When SrFe2PAs (#107) is calculated with LAK (remark: doubtful: it includes the strain energy of another functional's geometry), the formation energy per atom is -0.26 eV atom⁻¹.